Simulation summary

InGaZnO₄ (IGZO) (P2/m), In-site Sn complexed with In-site W, with its cations ordered, on the In site with 6 O neighbours at a mean 2.19 Å and the In site with 6 O neighbours at a mean 2.19 Å, net spin 1 μB at charge +3 and 2 μB at charge +2, in a metastable form at charge +2 by HSE06 (remark: the pair isn't bound at some charges) => total mass-weighted distortion ΔQ (+3/+2) 1.97 amu^½ Å, ΔR_max between charge states +3 and +2 0.14 Å
monoclinic hafnium oxide, hafnium–oxygen divacancy, on the O site with 3 Hf neighbours at a mean 2.08 Å, net spin 1 μB at charge +1 and 0 μB at charge 0 by DD-r2SCAN => total mass-weighted distortion ΔQ (+1/0) 4.69 amu^½ Å, ΔR_max between charge states +1 and 0 0.41 Å
α-quartz SiO2 (P3221), P on Si's site next to interstitial H, net spin 1 μB at charge +1 and 0 μB at charge 0, in a metastable form at charge 0 by DD-r2SCAN (remark: it has rearranged away from the named sites; one charge is never the lowest (negative U)) => total mass-weighted distortion ΔQ (+1/0) 3.13 amu^½ Å, ΔR_max between charge states +1 and 0 0.71 Å
near-interfacial germanium vacancy in a SiO₂/Si₀.₇₅Ge₀.₂₅ heterostructure ((110) orientation, Si₀.₇₅Ge₀.₂₅ strained to match Si), 2.8 Å into the Si0.75Ge0.25 from interface 1, at a site bonded to 4 Si by HSE06 (remark: one site in one model; the defect moves or rebonds away from this site; its rebonding leaves an atom further out short of a bond; not converged with the cell's size; this method missed its lab check; includes rebonding) => mass-weighted distortion ΔQ (-1/-3) 15.4 amu^½ Å
C (Fd-3m), Be on C's site next to O on C's site, net spin 0 μB at charge 0 and 1 μB at charge -1 by DD-r2SCAN => total mass-weighted distortion ΔQ (0/-1) 1.52 amu^½ Å, ΔR_max between charge states 0 and -1 0.28 Å
cuprite cuprous oxide, O-site Cl, net spin 1 μB at charge 0 and 0 μB at charge -1, in a metastable form at charge 0 by r2SCAN (remark: it has rearranged away from the named sites; one charge is never the lowest (negative U)) => total mass-weighted distortion ΔQ (0/-1) 4.37 amu^½ Å, ΔR_max between charge states 0 and -1 0.28 Å
wurtzite aluminum nitride, Al-site B complexed with a H interstitial defect, net spin 1 μB at charge 0 and 0 μB at charge -1, in a metastable form at charge 0 by DD-r2SCAN (remark: one charge is never the lowest (negative U)) => total mass-weighted distortion ΔQ (0/-1) 1.20 amu^½ Å, ΔR_max between charge states 0 and -1 0.13 Å
α-alumina, O-site C complexed with a H interstitial defect, net spin 0 μB at charge +1 and 1 μB at charge 0 by HISS => total mass-weighted distortion ΔQ (+1/0) 3.77 amu^½ Å, ΔR_max between charge states +1 and 0 0.69 Å
c-boron nitride, N-site C, net spin 0 μB at charge +1 and 1 μB at charge 0 by HISS => total mass-weighted distortion ΔQ (+1/0) 1.05 amu^½ Å, ΔR_max between charge states +1 and 0 0.22 Å
hafnon (hafnium silicate), Hf-site Ge, net spin 1 μB at charge -1 and 0 μB at charge -2 by r2SCAN (remark: one charge is never the lowest (negative U)) => total mass-weighted distortion ΔQ (-1/-2) 3.07 amu^½ Å, ΔR_max between charge states -1 and -2 0.23 Å
monoclinic zirconia (P2₁/c), O-site C, on the O site with 3 Zr neighbours at a mean 2.09 Å, net spin 1 μB at charge +3 and 2 μB at charge +2 by DD-r2SCAN (remark: it has rearranged away from the named sites; one charge is never the lowest (negative U); the spin is unsure) => total mass-weighted distortion ΔQ (+3/+2) 5.92 amu^½ Å, ΔR_max between charge states +3 and +2 1.02 Å
H interstitial near the o-Hf₀.₅Zr₀.₅O₂(100)/a-Al₂O₃ interface, 1.4 Å into the amorphous Al2O3 from interface 1, bonded to 1 O at charge +1, bonded to 1 Hf + 1 Zr at charge -1 by HSE06 (remark: one site in one model; its depth differs with its charge; this method missed its lab check; includes rebonding) => mass-weighted distortion ΔQ (+1/-1) 8.5 amu^½ Å
substitutional Zn on an Hf site near the amorphous HfO₂/amorphous InGa₃Zn₂O₈ interface, 1.7 Å into the amorphous HfO2 from interface 1, at a site bonded to 6 O by HSE06 (remark: one site in one model; involves a charge at which the stack's own anions bond to each other; not converged with the cell's size; this method missed its lab check; includes rebonding) => mass-weighted distortion ΔQ (0/-2) 13.0 amu^½ Å
zincblende Si₀.₅Ge₀.₅, Si-site Sb complexed with a Si vacancy defect, an ordered alloy, net spin 1 μB at charge 0 and 2 μB at charge -1 by HSE06 (remark: the same atoms are lower as another defect; the spin is unsure) => total mass-weighted distortion ΔQ (0/-1) 2.52 amu^½ Å, ΔR_max between charge states 0 and -1 0.15 Å
hexagonal gallium nitride, Ga-site Ge complexed with Ga-site Li, net spin 2 μB at charge +1 and 1 μB at charge 0 by HSE06 => total mass-weighted distortion ΔQ (+1/0) 1.79 amu^½ Å, ΔR_max between charge states +1 and 0 0.22 Å
O interstitial near the amorphous Al₂O₃/amorphous In₃GaZn₂O₈ interface, 2.4 Å into the amorphous In3GaZn2O8 from interface 1, bonded to 2 Ga + 1 O at charge +2, bonded to 2 Ga + 1 Zn at charge -2 by HSE06 (remark: one site in one model; a metastable level; the glass itself may hold the carrier; the defect moves or rebonds away from this site; its depth differs with its charge; this method missed its lab check; includes rebonding) => mass-weighted distortion ΔQ (0/-1) 18.0 amu^½ Å
diamond cubic silicon (Fd3̄m), substitutional In complexed with a Ni interstitial defect, net spin 1 μB at charge 0 and 0 μB at charge -1, in a metastable form at charge -1 by DD-r2SCAN => total mass-weighted distortion ΔQ (0/-1) 1.72 amu^½ Å, ΔR_max between charge states 0 and -1 0.19 Å
In vacancy near the interface of pseudomorphic In₀.₅Ga₀.₅As on InP(001), 3.7 Å into the InP from interface 1, at a site bonded to 4 P by HSE06 (remark: one site in one model; one charge is only metastable; the defect moves or rebonds away from this site; this method missed its lab check; includes rebonding) => mass-weighted distortion ΔQ (+1/-3) 18.1 amu^½ Å
β-gallium oxide (C2/m), Ga-site vanadium, on the Ga site with 6 O neighbours at a mean 2.00 Å, net spin 0 μB at charge +2 and 1 μB at charge +1, in a metastable form at charge +2 by HSE06 => total mass-weighted distortion ΔQ (+2/+1) 2.83 amu^½ Å, ΔR_max between charge states +2 and +1 0.15 Å
4H-silicon carbide, C vacancy defect complexed with a H interstitial defect, on the quasi-cubic site of C, net spin 1 μB at charge +2 and 0 μB at charge +1, in a metastable form at charge +2 by HSE06 (remark: one charge is never the lowest (negative U)) => total mass-weighted distortion ΔQ (+2/+1) 2.00 amu^½ Å, ΔR_max between charge states +2 and +1 0.31 Å
O interstitial near the amorphous HfO₂/amorphous InGaZn₄O₇ interface, 4.0 Å into the amorphous InGaZn4O7 from interface 2, bonded to 1 O at charge +2, bonded to 4 Zn at charge -2 by HSE06 (remark: one site in one model; the glass itself may hold the carrier; this method missed its lab check; includes rebonding) => mass-weighted distortion ΔQ (0/-2) 16.1 amu^½ Å
zincblende indium phosphide (F4̄3m), In-site Ru, net spin 0 μB at charge +1 and 1 μB at charge 0 by HISS => total mass-weighted distortion ΔQ (+1/0) 2.53 amu^½ Å, ΔR_max between charge states +1 and 0 0.15 Å
rutile tin dioxide (P4₂/mnm), Sn vacancy defect, net spin 0 μB at charge 0 and 1 μB at charge -1, in a metastable form at charge 0 by HISS (remark: the same atoms are lower as another defect) => total mass-weighted distortion ΔQ (0/-1) 6.40 amu^½ Å, ΔR_max between charge states 0 and -1 1.01 Å
zincblende zinc sulfide (F4̄3m), Zn-site Cr, net spin 3 μB at charge +1 and 4 μB at charge 0 by DD-r2SCAN => total mass-weighted distortion ΔQ (+1/0) 2.58 amu^½ Å, ΔR_max between charge states +1 and 0 0.18 Å
wurtzite beryllium oxide, O vacancy defect, net spin 0 μB at charge 0 and 1 μB at charge -1 by DD-r2SCAN (remark: one charge is never the lowest (negative U)) => total mass-weighted distortion ΔQ (0/-1) 1.39 amu^½ Å, ΔR_max between charge states 0 and -1 0.21 Å
cubic aluminum arsenide, As vacancy defect, net spin 1 μB at charge +2 and 0 μB at charge +1 by r2SCAN (remark: one charge is never the lowest (negative U)) => total mass-weighted distortion ΔQ (+2/+1) 4.24 amu^½ Å, ΔR_max between charge states +2 and +1 0.35 Å
2H-tungsten diselenide, W vacancy defect, net spin 2 μB at charge -2 and 1 μB at charge -3 by HISS (remark: the spin is unsure; an unsure charge correction) => total mass-weighted distortion ΔQ (-2/-3) 2.07 amu^½ Å, ΔR_max between charge states -2 and -3 0.06 Å
interstitial H defect in the near-interface region of an Al₂O₃/4H-SiC(0001) stack, 2.4 Å into the amorphous Al2O3 from interface 2, the C face, (000-1), of 4H-SiC against Al2O3, bonded to 1 O at charge +1, bonded to 2 Al at charge -1 by HSE06 (remark: one site in one model; one charge is only metastable; the H stays a proton, with its electrons on the stack's own atoms; its depth differs with its charge; this method missed its lab check; includes rebonding) => mass-weighted distortion ΔQ (0/-1) 12.6 amu^½ Å
ordered Hf₀.₅Zr₀.₅O₂ (Pc), O-site C, on the O site with 2 Hf + 2 Zr neighbours at a mean 2.19 Å, net spin 1 μB at charge +5 and 0 μB at charge +4 by r2SCAN (remark: it has rearranged away from the named sites; one charge is never the lowest (negative U); an unsure charge correction; a lower structure may be missing) => total mass-weighted distortion ΔQ (+5/+4) 2.39 amu^½ Å, ΔR_max between charge states +5 and +4 0.22 Å
cubic boron arsenide (F4̄3m), B-site Bi, net spin 1 μB at charge +1 and 0 μB at charge 0 by HSE06 => total mass-weighted distortion ΔQ (+1/0) 5.54 amu^½ Å, ΔR_max between charge states +1 and 0 0.40 Å
MgO (Fm-3m), Pt on Mg's site, net spin 0 μB at charge +2 and 1 μB at charge +1 by HSE06 => total mass-weighted distortion ΔQ (+2/+1) 1.64 amu^½ Å, ΔR_max between charge states +2 and +1 0.24 Å
zincblende cadmium telluride (F4̄3m), Cd-site Re, net spin 0 μB at charge +1 and 1 μB at charge 0, in a metastable form at charge 0 by HISS (remark: a lower electronic state was found) => total mass-weighted distortion ΔQ (+1/0) 4.48 amu^½ Å, ΔR_max between charge states +1 and 0 0.20 Å